Simulation summary

| Formula | System | Theory | Remark | ΔE<sub>rxn</sub> for the ligand-uptake step [eV] |
|---|---|---|---|---|
| bare (0001) surface of α-Al<sub>2</sub>O<sub>3</sub> | reaction Al(Me2amd)2* + H(Me2amd)(g) → Al(Me2amd)3* + H* (on O) (Me2amd = N,N'-dimethylacetamidinate) at a top Al atom (originally bonded to 3 O), in-plane supercell area: 1.37 nm2 | HSE06-D3(BJ)//r2SCAN+rVV10 | not checked against measurements; a state may be metastable | 0.07 |
| clean amorphous HfO<sub>2</sub> surface | reaction Hf(CF3COO)3* + CF3COOH(g) → Hf(CF3COO)4* + H* (on O) at a top Hf atom (originally bonded to 5 O), in-plane supercell area: 1.19 nm2 | RPBE//r2SCAN+rVV10 | not checked against measurements; a state may be metastable; crowded by its periodic images; one patch of a glass that a learned potential made | -0.76 |